Computed values

Within harmonic transition-state theory on r2SCAN+rVV10//rev-vdW-DF2, the surface reaction CH3C(O)CHC(CH2)O* + O* ⟶ CH2C(O)CHC(CH2)O* + OH* on the Ru(10-11) slab (remark: the same calculation in rev-vdW-DF2 missed its lab check on barriers) is found to have a log10 of the site-normalized forward rate constant in s⁻¹ at unit coverages, 200 °C of 3.5, a log10 of the site-normalized forward rate constant in s⁻¹ at unit coverages, 300 °C of 5.1, a log10 of the site-normalized forward rate constant in s⁻¹ at unit coverages, 400 °C of 6.3 and a log10(k_rev/s⁻¹) at 300 °C, per site at unit coverages of 4.9.

the reaction Al(C2H5)3Cl* + RuCl(CO)3* → Al(C2H5)2Cl* + Ru(C2H5)Cl(CO)3* on Al-terminated RuAl(100) was studied in harmonic transition-state theory on r2SCAN+rVV10//rev-vdW-DF2 (remark: the same calculation in rev-vdW-DF2 missed its lab check on barriers; a pose with a barely broken bond is lower; the barrier may be too low, as DFT didn't follow the whole path; the barrier may be far too high, as the path may not begin at the reactant's lowest pose; an earlier saddle may be higher), where its log10 of the site-normalized forward rate constant in s⁻¹ at unit coverages, 200 °C equals -13.0, its log10 of the site-normalized forward rate constant in s⁻¹ at unit coverages, 300 °C equals -8.3 and its log10 of the site-normalized forward rate constant in s⁻¹ at unit coverages, 400 °C equals -5.0.

Within harmonic transition-state theory on r2SCAN+rVV10//rev-vdW-DF2, the decomposition of adsorbed CH2CHCH2 to adsorbed CH2CHCH and adsorbed H on silicon-terminated CoSi2(111) with 16.1 preadsorbed silicon atoms per square nanometer (A = 1.12 nm²) (remark: the same calculation in rev-vdW-DF2 missed its lab check on clean surfaces' barriers) is found to have a log10(kf/s⁻¹) at 200 °C of -1.2, a log10(kf/s⁻¹) at 300 °C of 1.5, a log10(kf/s⁻¹) at 400 °C of 3.4 and a log10(k_rev/s⁻¹) at 300 °C, per site at unit coverages of 0.9.

the reaction Ir(CH2CHCH2)(CO)3* → Ir(CH2CHCH2)(CO)2* + CO* on Si-terminated IrSi(011) (axes b < a < c) was studied in harmonic transition-state theory on optB88-vdW//rev-vdW-DF2 (remark: the same calculation in rev-vdW-DF2 missed its lab check on barriers), where its log10(kf/s⁻¹) at 200 °C equals 12.7, its log10(kf/s⁻¹) at 300 °C equals 13.0, its log10(kf/s⁻¹) at 400 °C equals 13.1, its log10(k_rev/s⁻¹) at 300 °C, per site at unit coverages equals 6.2 and its log10 γ at 300 °C, γ = reaction probability per gas-surface collision equals 0.0.

Within harmonic transition-state theory on rev-vdW-DF2, the reaction Si2H6* + F* → SiH3SiH2* + HF* on Ir(111) precovered with 7.8 F per nm² (1.03 nm² cell) (remark: this method missed its lab check on clean surfaces' barriers; an adsorbed state may be short-lived; only a state on top of the layer, and a chemisorbed one may have been missed; it may split as it lands; only an estimate, as no saddle converged; may be too fast, as any rise to the separated fragments isn't counted; a reactant or product has no intact minimum) is found to have a log10 of the site-normalized forward rate constant in s⁻¹ at unit coverages, 200 °C of 13.0, a log10 of the site-normalized forward rate constant in s⁻¹ at unit coverages, 300 °C of 13.1 and a log10 of the site-normalized forward rate constant in s⁻¹ at unit coverages, 400 °C of 13.1.

Within harmonic transition-state theory on r2SCAN+rVV10//rev-vdW-DF2, the reaction RhCl(CO)2* + AlH3* → AlH3Cl* + Rh(CO)2* on Rh(111) (remark: the same calculation in rev-vdW-DF2 missed its lab check on barriers; the slab's lower magnetic state isn't used) is found to have a log10 of the site-normalized forward rate constant in s⁻¹ at unit coverages, 200 °C of 6.5, a log10 of the site-normalized forward rate constant in s⁻¹ at unit coverages, 300 °C of 7.4, a log10 of the site-normalized forward rate constant in s⁻¹ at unit coverages, 400 °C of 8.1 and a log10(k_rev/s⁻¹) at 300 °C, per site at unit coverages of -0.8.

Within harmonic transition-state theory on optB88-vdW//rev-vdW-DF2, the reaction SiHF3* → SiHF2* + F* on Si-terminated NiSi2(111) (remark: the same calculation in rev-vdW-DF2 missed its lab check on barriers) is found to have a log10(kf/s⁻¹) at 200 °C of 0.2, a log10(kf/s⁻¹) at 300 °C of 2.2, a log10(kf/s⁻¹) at 400 °C of 3.6, a log10(k_rev/s⁻¹) at 300 °C, per site at unit coverages of -1.3 and a log10 γ at 300 °C, γ = reaction probability per gas-surface collision of -10.9.

Within harmonic transition-state theory on rev-vdW-DF2, the dissociation of adsorbed Ti(NH2)F into adsorbed Ti(NH)F and H on the N/Ti-terminated TiN(100) surface (remark: this method missed its lab check on barriers; the barrier may be too low, as DFT didn't follow the whole path) is found to have a log10(kf/s⁻¹) at 200 °C of 5.4, a log10(kf/s⁻¹) at 300 °C of 6.7, a log10(kf/s⁻¹) at 400 °C of 7.6 and a log10(k_rev/s⁻¹) at 300 °C, per site at unit coverages of 11.5.

the elementary step Mo(NH2)(CO)2* → Mo(CO)2* + NH2* on the Mo/N termination of β-Mo2N(001) was studied in harmonic transition-state theory on rev-vdW-DF2 (remark: this method missed its lab check on barriers; the surface itself rearranges), where its log10(kf/s⁻¹) at 200 °C equals -2.4, its log10(kf/s⁻¹) at 300 °C equals 0.2, its log10(kf/s⁻¹) at 400 °C equals 2.1 and its log10(k_rev/s⁻¹) at 300 °C, per site at unit coverages equals 3.4.

the dissociation of adsorbed SiClI into adsorbed SiI and Cl on the Co/Si-terminated CoSi(100) surface was studied in harmonic transition-state theory on optB88-vdW//rev-vdW-DF2 (remark: the same calculation in rev-vdW-DF2 missed its lab check on barriers), where its log10(kf/s⁻¹) at 200 °C equals 9.8, its log10(kf/s⁻¹) at 300 °C equals 10.3, its log10(kf/s⁻¹) at 400 °C equals 10.6 and its log10(k_rev/s⁻¹) at 300 °C, per site at unit coverages equals 9.5.

Within harmonic transition-state theory on optB88-vdW//rev-vdW-DF2, the decomposition of SiHCl* into SiCl* and H* over Ni/Si-terminated NiSi(010) (lattice constants ordered b < a < c) (remark: the same calculation in rev-vdW-DF2 missed its lab check on barriers; the saddle has no imaginary mode on a rigid slab) is found to have a log10(kf/s⁻¹) at 200 °C of 10.0, a log10(kf/s⁻¹) at 300 °C of 10.5, a log10(kf/s⁻¹) at 400 °C of 10.9 and a log10(k_rev/s⁻¹) at 300 °C, per site at unit coverages of 7.7.

Within harmonic transition-state theory on optB88-vdW//rev-vdW-DF2, the reaction Ti(C2H5)F3* + H* → TiF3* + C2H6* on Al-terminated Al3Ti(110) (remark: the same calculation in rev-vdW-DF2 missed its lab check on barriers) is found to have a log10 of the site-normalized forward rate constant in s⁻¹ at unit coverages, 200 °C of 5.5, a log10 of the site-normalized forward rate constant in s⁻¹ at unit coverages, 300 °C of 6.9, a log10 of the site-normalized forward rate constant in s⁻¹ at unit coverages, 400 °C of 7.9 and a log10(k_rev/s⁻¹) at 300 °C, per site at unit coverages of 5.6.

Within harmonic transition-state theory on RPBE//rev-vdW-DF2, the elementary step *MoI4 → *MoI3 + *I on tetragonal-phase MoSi2(110) with mixed Mo/Si termination (remark: the saddle has no imaginary mode on a rigid slab) is found to have a log10(kf/s⁻¹) at 200 °C of 7.7, a log10(kf/s⁻¹) at 300 °C of 8.7, a log10(kf/s⁻¹) at 400 °C of 9.3, a log10(k_rev/s⁻¹) at 300 °C, per site at unit coverages of 9.4 and a log10 γ at 300 °C, γ = reaction probability per gas-surface collision of 0.0.

the reaction CH2CCH2* → CH2CCH* + H* on Al/Ir-terminated IrAl(110) was studied in harmonic transition-state theory on optB88-vdW//rev-vdW-DF2 (remark: the same calculation in rev-vdW-DF2 missed its lab check on barriers), where its log10(kf/s⁻¹) at 200 °C equals 6.4, its log10(kf/s⁻¹) at 300 °C equals 7.6, its log10(kf/s⁻¹) at 400 °C equals 8.4, its log10(k_rev/s⁻¹) at 300 °C, per site at unit coverages equals 1.1 and its log10 γ at 300 °C, γ = reaction probability per gas-surface collision equals 0.0.

Within harmonic transition-state theory on RPBE//rev-vdW-DF2, the surface reaction CH3CN* + O* ⟶ CH2CN* + OH* on the Mo(110) slab is found to have a log10 of the site-normalized forward rate constant in s⁻¹ at unit coverages, 200 °C of -7.2, a log10 of the site-normalized forward rate constant in s⁻¹ at unit coverages, 300 °C of -3.7, a log10 of the site-normalized forward rate constant in s⁻¹ at unit coverages, 400 °C of -1.2 and a log10(k_rev/s⁻¹) at 300 °C, per site at unit coverages of 9.7.

Within harmonic transition-state theory on rev-vdW-DF2, the surface reaction CH3C(CH)CH2* + O* ⟶ CH3C(CH)CH* + OH* on the W(110) slab (remark: this method missed its lab check on barriers) is found to have a log10 of the site-normalized forward rate constant in s⁻¹ at unit coverages, 200 °C of 0.3, a log10 of the site-normalized forward rate constant in s⁻¹ at unit coverages, 300 °C of 2.6, a log10 of the site-normalized forward rate constant in s⁻¹ at unit coverages, 400 °C of 4.1 and a log10(k_rev/s⁻¹) at 300 °C, per site at unit coverages of 8.6.